Calculated properties

TbHo3S6 (P21/m), vacancy on the Ho sublattice (V_Ho), lattice site 2e (0.16, 0.25, 0.58), growth environment where the defect forms most readily
functional: r2SCAN with HSE06 band edges
formation energy with Fermi level at valence band top (charge +1): 1.43 eV
formation energy with Fermi level at valence band top (charge 0): 2.57 eV
formation energy with Fermi level at valence band top (charge -1): 3.06 eV
formation energy with Fermi level at valence band top (charge -3): 5.20 eV

InAl3P4 (P-43m), (100) surface, ending in half a plane of InAl over 2 P
functional: r2SCAN
outer atoms move out from slab middle (In): 0.99 Å
outer atoms move out from slab middle (Al): -2.06 Å

rutile titanium(IV) oxide, Ga–Al complex (Ga_Ti–Al_Ti)
functional: HSE06
remark: sensitive to the host's soft mode; the host may rearrange around Al_Ti–Ga_Ti(+1)
transition level above valence band (+1/0): 0.42 eV
transition level below conduction band (+1/0): 2.96 eV

hafnium diphosphide (HfP2) (Pnma)
functional: r2SCAN
states at Fermi level with spin-orbit coupling: 0.11 per eV per atom
cohesive energy with spin-orbit coupling: 5.27 eV/atom